Calculated properties

According to GGA-PBEsol, B20 NiSi (space group P213) (+1% biaxial strain in the (001) plane) has a mean density of states in a window of roughly ±0.2 eV centred on EF of 0.350 states/eV per atom.

According to revPBE+D3(BJ), AuSb4 (space group Ccce) (remark: doubtful) has a mean density of states in a window of roughly ±0.2 eV centred on EF of 0.456 states/eV per atom.

At the GGA-PBEsol level, YRu2Si2 (space group I4/mmm) (under 4 GPa pressure) shows a mean density of states in a window of roughly ±0.2 eV centred on EF of 0.504 states/eV per atom.

According to GGA-PBEsol, ordered Hf0.5Zr0.5N (space group P4/mmm) has a mean density of states in a window of roughly ±0.2 eV centred on EF of 0.306 states/eV per atom and an average vF of 10.19 10⁵ m/s.